First-principles data

Crystal  Symmetry  Case  Theory  Remark  Result
VWSe₂Te₂  No. 187  -  r²SCAN+rVV10  -  lowest optical phonon at the zone centre (negative if imaginary) 21.34 cm⁻¹
Ti₄SiO  No. 10  -  PBEsol  -  volume 13.8 Å³/atom
CuSc₄AlTe₈  No. 111  -  r2SCAN  -  formation energy -0.91 eV/atom
Al₄NAs₂P  No. 82  -  PBEsol  doubtful  hole mass (harmonic mean over directions) 1.018 m_e
zinc blende ZnS  No. 216  +1% biaxial (111) strain at constant perpendicular cell length  PET-OMat-S (machine-learned potential)  -  energy relative to the unstrained cell 2.100 meV/atom; mean in-plane stress, positive in tension 1.627 GPa
NaZn₂AlO₄  No. 121  -  r²SCAN+D4  -  formation energy -2.26 eV/atom
CaAlLaGa  F-43m  -  LAK  -  volume 27.1 Å³/atom
K2MgH3F  Immm  at 3 GPa  HSE06  -  computed smallest direct gap 5.248 eV
TaMnRu2  P4/mmm  -  PBEsol  -  lowest optical phonon at the zone centre (negative if imaginary) 122.2 cm⁻¹
MgHfZn2  Fm-3m  -  r2SCAN  -  formation energy -0.15 eV/atom
AlB₂P₂Sb  No. 156  -  PBEsol  -  elastic constant C33 258.5 GPa; elastic constant C44 64.21 GPa; Poisson's ratio (Hill average) 0.219; Vickers hardness (empirical estimate) 11.18 GPa; longitudinal speed of sound in a polycrystal 7.285 km/s; transverse speed of sound in a polycrystal 4.370 km/s
Sr₃As₂O₈  No. 166  -  PBEsol  -  highest zone-centre vibration of the computed cell 852.6 cm⁻¹